{"formula": "arsenic triselenide", "sg": "#12", "case": "point defect Taᵢ", "xc": "r2SCAN+rVV10", "remark": "the guest may have taken a host atom's site", "minimum Ta–Se interatomic distance in charge state +3 [Å]": 2.52}